formula, space group, system, method, result
HfSn3S8, R-3m, with the lattice vectors of TiSn3S8, r2SCAN, mean nearest-neighbour (NN) spacing 2.558 Å; mean distance between the hafnium site and the 6 closest atoms 2.550 Å
ZrSnPtS6, P3m1, shear strain of +2.25% between the [1-100] and [0001] directions, r2SCAN+D3(BJ), mean nearest-neighbour (NN) spacing 2.503 Å; shortest Pt–neighbor distance in the first coordination shell 2.403 Å; largest Pt–ligand distance in the first coordination shell 2.405 Å
Y2In2S, R-3m, "ε_biax = +2% in the (0001) plane, all other strains zero", r2SCAN, mean nearest-neighbour (NN) spacing 2.775 Å; shortest Y–neighbor distance in the first coordination shell 2.733 Å; largest Y–ligand distance in the first coordination shell 2.733 Å
LaAuSi2, R-3m, with the lattice vectors of LaRhSi2, r2SCAN, mean nearest-neighbour (NN) spacing 2.630 Å; mean distance between the gold site and the 6 closest atoms 2.514 Å
CoNi2Ga, P4/mmm, on the lattice of PtNi2Ga, r2SCAN, mean nearest-neighbour (NN) spacing 2.589 Å; mean distance between the cobalt site and the 12 closest atoms 2.605 Å
Y3HfAl8, P3m1, with the lattice vectors of Sc3HfAl8, r2SCAN, mean nearest-neighbour (NN) spacing 2.773 Å; mean distance between the yttrium site and the 16 closest atoms 3.156 Å
AgLiZnTe2, P3m1, on the lattice of NaLiZnTe2, r2SCAN, mean nearest-neighbour (NN) spacing 2.739 Å; mean distance between the silver site and the 9 closest atoms 3.288 Å
TiGeO4, I-4m2, "ε_biax = +2.4% in the (001) plane, all other strains zero", PBEsol, mean nearest-neighbour (NN) spacing 1.924 Å; shortest Ti–neighbor distance in the first coordination shell 1.966 Å; largest Ti–ligand distance in the first coordination shell 1.998 Å
Cd4LaY, F-43m, with the lattice vectors of Mg4LaY, r2SCAN, mean nearest-neighbour (NN) spacing 3.238 Å; mean distance between the cadmium site and the 6 closest atoms 3.065 Å
I, P2/c, "+2% biaxial strain in the (001) plane, other dimensions held", rVV10, mean nearest-neighbour (NN) spacing 3.009 Å; shortest I–neighbor distance in the first coordination shell 3.009 Å; largest I–ligand distance in the first coordination shell 3.009 Å
Na2ThAs2, P-3m1, "ε_biax = +2.4% in the (11-20) plane, all other strains zero", HSE06, mean nearest-neighbour (NN) spacing 2.946 Å; shortest Na–neighbor distance in the first coordination shell 2.924 Å; largest Na–ligand distance in the first coordination shell 3.319 Å
Cd4SnTe5, Immm, on the lattice of Pb4SnTe5, r2SCAN, mean nearest-neighbour (NN) spacing 3.189 Å; mean distance between the cadmium site and the 6 closest atoms 3.248 Å